Computed values

Compound	Case	Functional	Remark	Fractional carrier population of layer 1 from the bottom at an n-type doping of 1×10¹³ cm⁻²	Fractional carrier population of layer 2 from the bottom at an n-type doping of 1×10¹³ cm⁻²	Fractional carrier population of layer 3 from the bottom at an n-type doping of 1×10¹³ cm⁻²	Fractional carrier population of layer 1 from the bottom at an n-type doping of 3×10¹³ cm⁻²	Fractional carrier population of layer 2 from the bottom at an n-type doping of 3×10¹³ cm⁻²	Fractional carrier population of layer 3 from the bottom at an n-type doping of 3×10¹³ cm⁻²
3L MoS2 (AbA/BcB/AbA)	sites lettered from the bottom, anions in capitals, doped by two symmetric gates, carriers at 300 K, atoms held fixed	r²SCAN+rVV10	not checked against measurements	0.44	0.11	0.44	0.45	0.10	0.45